At the r2SCAN+rVV10 level, a freestanding (110)-oriented tetragonal ZrO$_2$ (P42/nmc) thin film with a thickness of 8 cation layers (indexed on a 3.6 × 3.6 × 5.2 Å cell, with 2 × (O replaced by 2 F) on each face per 26 Å² cell) (remark: not checked against measurements; it may have no barrier to the lower form; only metastable) shows a longitudinal surface stress along the 5.08 Å edge of the surface cell (negative if compressive) of -0.36 N/m, a diagonal component of the surface stress tensor perpendicular to the 5.08 Å lattice vector (tension taken as positive) of -3.92 N/m and a shear surface stress abs(f$_{12}$) (axis 1 along the 5.08 Å lattice vector) of 0.01 N/m.